{"compound": "SnTaO3", "space_group": "C2", "system": "(100) surface, 7.7 Å film", "method": "PBEsol", "surface formation energy [J/m2]": 0.74}
{"compound": "YNiGa", "space_group": "Pnma, no. 62", "system": "(010) slab, d_slab = 4.2 Å", "method": "HSE06", "remark": "doubtful: it includes the strain energy of another functional's geometry", "surface formation energy [J/m2]": 1.41}
{"compound": "Cs2MoOF5", "space_group": "I4mm, no. 107", "system": "(100) slab, d_slab = 12.9 Å", "method": "r²SCAN+D3(BJ)", "remark": "doubtful: it includes the strain energy of another functional's geometry", "surface formation energy [J/m2]": 0.19}
{"compound": "Pt2Ni", "space_group": "I41/amd, no. 141", "system": "(001) slab, d_slab = 11.4 Å", "method": "r²SCAN", "surface formation energy [J/m2]": 2.39}
{"compound": "β-FeB", "space_group": "Pnma", "system": "(001) surface, 7.9 Å film", "method": "PBEsol", "surface formation energy [J/m2]": 3.29}
{"compound": "MoIr", "space_group": "P4/mmm, no. 123", "system": "(110) slab, d_slab = 3.9 Å", "method": "PBEsol", "surface formation energy [J/m2]": 3.36}
{"compound": "V3W2Al", "space_group": "P4/mmm", "system": "(110) surface, 8.8 Å film", "method": "PBEsol", "surface formation energy [J/m2]": 2.77}
{"compound": "Ir2RhAl8", "space_group": "Immm, no. 71", "system": "(001) slab, d_slab = 5.7 Å", "method": "PET-OMat-S (machine-learned potential)", "surface formation energy [J/m2]": 1.69}
{"compound": "TaNbN", "space_group": "P21/m", "system": "(010) surface, 4.6 Å film", "method": "r²SCAN", "surface formation energy [J/m2]": 2.74}
{"compound": "ZrPt7Si2", "space_group": "I4/mmm, no. 139", "system": "(100) slab, d_slab = 4.0 Å", "method": "r²SCAN+rVV10", "remark": "doubtful: it includes the strain energy of another functional's geometry", "surface formation energy [J/m2]": 2.36}
{"compound": "Y2ZnAl", "space_group": "Fm-3m, no. 225", "system": "(110) slab, d_slab = 10.0 Å", "method": "vdW-DF-C09", "remark": "doubtful: it includes the strain energy of another functional's geometry", "surface formation energy [J/m2]": 1.51}
{"compound": "Ti2MoAl3", "space_group": "Cmmm", "system": "(100) surface, 6.1 Å film", "method": "EAM (force field)", "surface formation energy [J/m2]": 1.26}
{"compound": "Zr4NiAg", "space_group": "P4/mcc, no. 124", "system": "(101) slab, d_slab = 4.1 Å", "method": "WC", "remark": "doubtful: it includes the strain energy of another functional's geometry", "surface formation energy [J/m2]": 1.93}
{"compound": "Y5PtSe4", "space_group": "I4/mmm, no. 139", "system": "(100) slab, d_slab = 4.0 Å", "method": "PBEsol", "surface formation energy [J/m2]": 1.10}
{"compound": "LaYBiTe", "space_group": "R3m", "system": "(11-20) surface, 6.7 Å film", "method": "HSE06", "remark": "doubtful: it includes the strain energy of another functional's geometry", "surface formation energy [J/m2]": 0.85}
{"compound": "EuRu2As2", "space_group": "I4/mmm, no. 139", "system": "(101) slab, d_slab = 7.7 Å", "method": "HSE06", "remark": "doubtful: it includes the strain energy of another functional's geometry", "surface formation energy [J/m2]": 1.47}
{"compound": "Hf4NiAl", "space_group": "P4/mcc, no. 124", "system": "(101) slab, d_slab = 4.1 Å", "method": "SOGGA", "remark": "doubtful: it includes the strain energy of another functional's geometry", "surface formation energy [J/m2]": 2.11}
{"compound": "SrMg2Sn2", "space_group": "P4/nmm, no. 129", "system": "(100) slab, d_slab = 4.7 Å", "method": "MS-PBEl", "remark": "doubtful: it includes the strain energy of another functional's geometry", "surface formation energy [J/m2]": 0.58}
{"compound": "Cu5Al2Si", "space_group": "I4/mmm", "system": "(100) surface, 5.6 Å film", "method": "LDA", "remark": "doubtful: it includes the strain energy of another functional's geometry", "surface formation energy [J/m2]": 1.52}
{"compound": "Ti2Al", "space_group": "P-62m", "system": "(10-10) surface, 17.3 Å film", "method": "r²SCAN", "surface formation energy [J/m2]": 1.88}
{"compound": "CoSe2", "space_group": "Fd-3m", "system": "(001) surface, 4.8 Å film", "method": "HSE06", "remark": "doubtful: it includes the strain energy of another functional's geometry", "surface formation energy [J/m2]": 0.73}
{"compound": "LiLuTe2", "space_group": "R-3m, no. 166", "system": "(11-20) slab, d_slab = 10.5 Å", "method": "r²SCAN+SOC", "remark": "doubtful: it includes the strain energy of another functional's geometry", "surface formation energy [J/m2]": 0.66}
{"compound": "Cu2ZnSnSeTe3", "space_group": "Cm, no. 8", "system": "(010) slab, d_slab = 4.2 Å", "method": "PET-OMAD-S (machine-learned potential)", "surface formation energy [J/m2]": 0.41}
{"compound": "InGa4NAs4", "space_group": "Cm, no. 8", "system": "(010) slab, d_slab = 7.8 Å", "method": "r²SCAN+D3(BJ)-ATM", "surface formation energy [J/m2]": 0.63}
{"compound": "Ir3PtGa4", "space_group": "P4/mmm, no. 123", "system": "(110) slab, d_slab = 10.3 Å", "method": "MACE-MPA-0 (machine-learned potential)", "surface formation energy [J/m2]": 1.15}
{"compound": "Mg4La2IrRh", "space_group": "Amm2, no. 38", "system": "(010) slab, d_slab = 4.1 Å", "method": "r²SCAN", "surface formation energy [J/m2]": 0.77}
{"compound": "Ag8P", "space_group": "I4/mmm, no. 139", "system": "(100) slab, d_slab = 8.6 Å", "method": "PET-OMat-S (machine-learned potential)", "surface formation energy [J/m2]": 0.78}
{"compound": "Rb2LiCrBr6", "space_group": "P-3m1, no. 164", "system": "(10-10) slab, d_slab = 12.6 Å", "method": "MS1", "remark": "doubtful: it includes the strain energy of another functional's geometry", "surface formation energy [J/m2]": 0.09}
{"compound": "Hf3Ir2RhAl3", "space_group": "P-62m, no. 189", "system": "(10-10) slab, d_slab = 6.2 Å", "method": "LDA", "remark": "doubtful: it includes the strain energy of another functional's geometry", "surface formation energy [J/m2]": 2.63}
{"compound": "Mn3Zn2Ga2", "space_group": "C2/m", "system": "(100) surface, 13.4 Å film", "method": "PBEsol", "surface formation energy [J/m2]": 1.53}
{"compound": "FeCo2Ga", "space_group": "Fm-3m", "system": "(110) surface, 8.0 Å film", "method": "rev-vdW-DF2", "remark": "doubtful: it includes the strain energy of another functional's geometry", "surface formation energy [J/m2]": 2.32}
{"compound": "WRh3", "space_group": "I4/mmm, no. 139", "system": "(100) slab, d_slab = 5.7 Å", "method": "r²SCAN", "surface formation energy [J/m2]": 3.03}